Simulation summary

When SiHI2 adsorbed on Si-terminated MnP-type RhSi(011) (axes b < a < c) precovered with 4.4 CH2CHCH2 per nm² (surface cell area 1.58 nm²) is calculated with rev-vdW-DF2 (remark: this method missed its lab check on clean surfaces; the layer rearranges into a higher form than its reference, and a lower one may exist), the reaction energy to form it from the gases HI, SiH4 and H2 is -2.12 eV.

We ran transition-state theory on PBEsol on a sulfur adatom on palladium (111) (remark: the same calculation in r2SCAN+rVV10 missed its lab check on barriers) and found that its single-path hopping rate in the most favourable direction at 25 °C is 1.4e+06 s⁻¹, its single-path hopping rate in the most favourable direction at 100 °C is 3e+07 s⁻¹, its single-path hopping rate in the most favourable direction at 250 °C is 1e+09 s⁻¹ and its single-path hopping rate in the most favourable direction at 400 °C is 7.1e+09 s⁻¹.

When 2H-MoSe2 (P63/mmc) with Cl on 1.56% of the Se sites (5.0×10²⁰ cm⁻³) (bulk layered crystal, periodic array of neutral dopants, at the undoped r2SCAN+rVV10 lattice, site symmetry 3m, no spin-orbit coupling) is calculated with r2SCAN on r2SCAN+rVV10 geometries (remark: the same calculation in HSE06 missed its lab check; another form is close in energy, and other methods may prefer it), the computed dopant-induced band-gap change ΔE_g between host-derived band edges is -0.049 eV.

We ran HSE06 on r2SCAN geometries on an O atom (bonded to 4 In; to 3 In without the defect; 3.42 Å from the defect) at interstitial H (charge -1; as H on metal; nearest metals In at 1.9 Å, In at 1.9 Å, In at 2.4 Å, In at 3.1 Å and In at 3.2 Å) in amorphous In-Ga oxide (In:Ga = 3:1) (remark: such values missed their lab check; a learned potential made the glass; usually not the lowest form at this charge) and found that its ¹⁷O quadrupole coupling constant (C_Q) is 3.54 MHz.